crystal; symmetry; system; method; remark; result; experiment
cubic molybdenum; Im-3m, #229; rhodium diffusing by the vacancy mechanism, substituting for Mo, as a complex with a vacant Mo site; RPBE on r2SCAN geometries; the same calculation in r2SCAN missed its lab check on differences between solutes; "Ea for diffusion, equilibrium cv 3.46 eV; activation energy of diffusion at a fixed vacancy concentration 0.67 eV"; -
diamond-cubic Ge; Fd-3m; Cr on Ge's site, in its lowest form at each charge; HSE06; -; "acceptor level (−/0) above Ev 0.39 eV; pressure coefficient of the (0/-1) transition level relative to the valence band maximum 3 meV/GPa; d[EC − ε(0/-1)]/dP 47 meV/GPa"; Ge (Fd-3m): defect level above the valence band 0.12 eV (for Cr, 300 K, acceptor)